First-principles data

C at the Σ5 (310)[001] symmetric tilt grain boundary in fcc Rh, interstitial impurity, 1.09 impurity atoms per nm² by r2SCAN meta-GGA -> closest C-Rh approach 1.95 Å, net atomic charge of the C solute from Bader analysis -0.52 e, solute-induced expansion normal to the boundary (relative to the clean boundary) 0.07 Å